Computed values

crystal  space group  case  measured  functional  remark  result
hexagonal Ga2Sr  P6/mmm  under uniaxial strain of -4.5% in the [1-100] direction, other dimensions fixed  -  PET-MAD-S 1.6 (machine-learned potential)  without LO-TO splitting  highest-frequency Γ mode without LO–TO splitting 260 cm^-1
cubic ordered In0.75Ga0.25Sb  P-43m  -  -  PBEsol  -  density ρ 5.649 g/cc; mean NN distance 2.732 Å; a 6.422 Å; ⟨d⟩ from the Sb site to its 4 NNs 2.782 Å
monoclinic ordered Zr0.4Ti0.6N  C2/m  under uniaxial strain of +3% in the [001] direction, other dimensions fixed  -  PET-OMAD-S (machine-learned potential)  -  ΔE vs. the undeformed cell 10.86 meV per atom; σ_uniaxial (tensile > 0) 10.97 GPa
alpha-N4Si3  -  under uniaxial strain of +2.4% in the [0001] direction, other dimensions fixed  N4Si3 (amorphous): electron mass = 0.5 m_e (film, approximate value)  GFN1-xTB (tight binding)  -  me* 0.98 m_0